First-principles data

1. beta-Si3N4 (0001) (clean surface), Ru atom (bonded to 7 C, and to N and Si of the surface) of intact adsorbed RuCp2, adsorption density 0.67 nm⁻²: r²SCAN on r²SCAN+rVV10 geometries (remark: the surface is metastable, as it has a lower form; partly dissociated, with a bond stretched by over 18%) atoms-in-molecules (AIM) charge on Ru in the ground state 0.42 e